| formula | space group | case | functional | remark | initial-state Sb 3d core-level binding energy shift relative to the pristine crystal for an atom 3.7 Å from the defect center [eV] | initial-state Ga 2p core-level binding energy shift relative to the pristine crystal for an atom 3.8 Å from the defect center [eV] | initial-state Ga 2p core-level binding energy shift relative to the pristine crystal for an atom 4.1 Å from the defect center [eV] | initial-state Ga 2p core-level binding energy shift relative to the pristine crystal for an atom 4.4 Å from the defect center [eV] | initial-state Sb 3d core-level binding energy shift relative to the pristine crystal for an atom 4.8 Å from the defect center [eV] | initial-state Sb 3d core-level binding energy shift relative to the pristine crystal for an atom 5.5 Å from the defect center [eV] |
|---|---|---|---|---|---|---|---|---|---|---|
| zinc-blende GaSb | F-43m | Ga on Sb's site next to a vacancy of Sb, charge -1 | DFT (r2SCAN) | such values missed their lab check, which had only other elements; one k-point can split like atoms by about 0.3 eV | -0.12 | 0.43 | 0.28 | -0.57 | -0.29 | -0.14 |